Computed values

crystal, method, remark, thermochemical threshold energy at 0 K [eV]
electron-induced loss of a singly charged bromine cation from gas-phase RuBr3 leaving neutral RuBr2 and 2 free electrons, CCSD(T)//ωB97X-D3(BJ), not checked against measurements, 13.62